First-principles data

We ran r2SCAN+SOC on CuGeIn$_{2}$Sr (space group No. 107) and found that its formation energy is -0.42 eV per atom.
We ran PBEsol on ClF$_{5}$Si$_{2}$ (space group No. 107) and found that its formation energy is -2.37 eV per atom.
We ran r2SCAN on Si$_{4}$TaV (space group No. 8) (on the lattice of TaNbSi4) and found that its ⟨d$_{NN}$⟩ is 2.606 Å and its average nearest-neighbor distance at the 11-coordinate V site is 2.706 Å.
When Al$_{4}$As$_{6}$GaIn (space group No. 156) is calculated with PBEsol, the lowest Γ-point phonon frequency excluding acoustic modes (imaginary reported as negative) is 34.14 1/cm, the lattice thermal conductivity (κ$_{xx}$ + κ$_{yy}$ + κ$_{zz}$)/3 at room temperature is 19.34 W m⁻¹ K⁻¹, the lattice thermal conductivity perpendicular to the c axis at room temperature is 23.90 W m⁻¹ K⁻¹ and the direction-averaged lattice contribution to the thermal conductivity at room temperature with every element isotopically pure is 19.44 W m⁻¹ K⁻¹.
We ran PET-OMat-S (machine-learned potential) on Au$_{2}$NbV (space group No. 123) (-1.5% biaxial strain in the (110) plane) (remark: without LO-TO splitting) and found that its highest optical phonon frequency at Γ is 193 1/cm.
When Sn$_{2}$Te$_{5}$Zn$_{3}$ (space group No. 119) is calculated with PBEsol, the formation energy is -0.16 eV per atom.
When Ir$_{2}$Mo (space group No. 63) is calculated with MACE-MPA-0 (machine-learned potential), the formation energy is -0.32 eV per atom.
We ran HSE06 on Ba$_{2}$IrO$_{4}$ (space group No. 139) (-0.5% biaxial strain in the (110) plane) and found that its volume is 15.0 A^3/atom.
We ran HSE06 on CdPbSe$_{8}$Zn$_{6}$ (space group No. 111) and found that its a is 5.902 Å, its lattice parameter c is 11.81 Å, its D$_{calc}$ is 5.424 g/cm³ and its ⟨d$_{NN}$⟩ is 2.530 Å.
We ran PET-MAD-S 1.6 (machine-learned potential) on Ba2Zn4AlGaSn2 (space group Amm2) and found that its lowest Γ-point phonon frequency excluding acoustic modes (imaginary reported as negative) is 31.04 1/cm.
When AlLuO$_{6}$Y$_{2}$ (space group No. 148) (+2% biaxial strain in the (10-10) plane) is calculated with PBEsol, the static dielectric constant ε$_{0}$ is 18.2.
We ran r2SCAN on Ga2Al5P4Sb3 (space group R3m) (+4.5% biaxial strain in the (11-20) plane, other dimensions held) (remark: without LO-TO splitting) and found that its highest optical phonon frequency at Γ is 405 1/cm.
We ran PBEsol on GeMgN$_{2}$O$_{8}$ (space group No. 12) and found that its computed minimum direct band gap is 1.910 eV.
When InAl3P2Sb2 (space group R3m) (+1% biaxial strain in the (0001) plane) is calculated with PET-OMat-S (machine-learned potential) (remark: without LO-TO splitting), the highest optical phonon frequency at Γ is 417 1/cm.
When GaAl2P2As (space group I-4m2) (+4.5% uniaxial strain along [110]) is calculated with r2SCAN, the a is 3.977 Å, the lattice parameter c is 16.37 Å, the D$_{calc}$ is 3.347 g/cm³, the ⟨d$_{NN}$⟩ is 2.401 Å, the minimum first-shell coordination distance d$_{min}$ of P is 2.390 Å and the longest center-to-vertex distance in the P coordination polyhedron is 2.397 Å.
When InGa5N6 (space group P31m) is calculated with r2SCAN, the formation energy is -0.54 eV per atom.
When GeSSeSn (space group No. 59) is calculated with BEEF-vdW (remark: doubtful: it relaxed to a cell whose proportions differ from the given one's by over 8%), the conduction-band effective mass is 0.20 m_0.
We ran r2SCAN on Al5C3N (space group P63mc) (+0.5% uniaxial strain along [11-20]) and found that its mean transverse strain ε$_{trans}$ is -0.106 %.
We ran r2SCAN on SSeZn$_{2}$ (space group No. 156) and found that its lattice thermal conductivity (κ$_{xx}$ + κ$_{yy}$ + κ$_{zz}$)/3 at room temperature is 16.89 W m⁻¹ K⁻¹, its lattice thermal conductivity perpendicular to the c axis at room temperature is 17.53 W m⁻¹ K⁻¹, its c-axis lattice thermal conductivity at room temperature is 15.62 W m⁻¹ K⁻¹ and its direction-averaged lattice contribution to the thermal conductivity at room temperature with every element isotopically pure is 17.78 W m⁻¹ K⁻¹.
When MnPtNi2 (space group P4/mmm) is calculated with HSE06, the formation energy is -0.48 eV per atom.
When Be$_{4}$Mg$_{2}$S$_{5}$Se (space group No. 1) is calculated with r2SCAN, the average high-frequency dielectric constant is 4.653 and the isotropically averaged refractive index n(λ → ∞) is 2.157.
We ran r2SCAN on CoMo$_{4}$Ru$_{3}$W$_{2}$ (space group No. 38) and found that its net spin moment is 0.28 μ_B/atom.
When Cd$_{4}$MgTe$_{5}$ (space group No. 166) is calculated with PBEsol, the computed band gap is 0.00 eV.
We ran r2SCAN+rVV10 on As$_{3}$BiTi$_{2}$ (space group No. 42) and found that its volume is 18.6 A^3/atom.